DFT results

Calculations on the Cu_Ni–O_Ni pair (with O off-center) in NiAl (Pm$\bar{3}$m) (isostructural with CsCl, 108 sites per supercell, pair at 3.30 Å with a nominal site separation of 4.05 Å, coordination shells sharing 2 host atoms, 4 aluminum and 1 nickel atoms around the oxygen) with r2SCAN yield a minimum O-Al distance of 1.96 Å and an off-center displacement of O of 1.17 Å.